When an ultrathin sheet of gallium selenide (GaSe) (uniaxial ε = +0.5% along the shortest lattice translation) is calculated with DFT-r2SCAN, the calculated smallest direct gap is 2.505 eV.
We ran SevenNet-l3i5 (machine-learned potential) on CdGa2O6Si in P-6m2, hexagonal and found that its lowest optical phonon at the zone centre (negative if imaginary) is -276.9 cm⁻¹.
We ran DFT-PBEsol on CNNb2 in Fd-3m, cubic and found that its volume is 10.8 Å³/atom.
We ran PET-OMat-S (machine-learned potential) on copper gallium oxide (CuGaO2) in Pna21, orthorhombic (-1% isotropic strain within the (100) plane) and found that its lowest optical phonon at the zone centre (negative if imaginary) is 59.23 cm⁻¹.
We ran PBE+D3(BJ) on NbSe4W in C2/m, monoclinic (under biaxial strain of +2% in the (100) plane, other dimensions fixed) and found that its mean distance to the nearest neighbour is 2.559 Å, its shortest distance from Se to its first shell of neighbours is 2.545 Å and its longest distance from Se to its first shell of neighbours is 2.615 Å.
When zinc-blende GaSb in F-43m (+1.5% biaxial strain in the (001) plane) is calculated with vdW-DF2, the volume is 34.4 Å³/atom.
When AlAsBiGa in Pmm2, orthorhombic (+1% [001] uniaxial strain) is calculated with PET-OMAD-S (machine-learned potential), the volume is 27.1 Å³/atom.
We ran rev-vdW-DF2 on hexagonal GeSb2Te4 in R-3m and found that its volume is 30.0 Å³/atom.
When TiW3Co8 in P-4m2 (on the lattice of TiNb3Co8) is calculated with DFT-r2SCAN, the calculated band gap is 0.00 eV.
We ran DFT-PBE on NbNiSi in F-43m, cubic and found that its formation energy is -0.38 eV/atom.
When perovskite potassium nickel trifluoride (+1.6% isotropic strain within the (001) plane) is calculated with DFT-PBE (remark: doubtful), the energy relative to the unstrained cell is 2.506 meV/atom and the mean in-plane stress, positive in tension is 2.193 GPa.
We ran DFT-PBEsol on CoNb2Ru3Ti2 in Fmmm, orthorhombic (-0.75% isotropic strain within the (100) plane) (remark: doubtful) and found that its lattice constant a is 6.204 Å, its lattice constant b is 8.587 Å, its lattice constant c is 8.661 Å, its density is 9.266 g/cm³, its mean distance to the nearest neighbour is 2.648 Å and its shortest distance from Nb to its first shell of neighbours is 2.648 Å.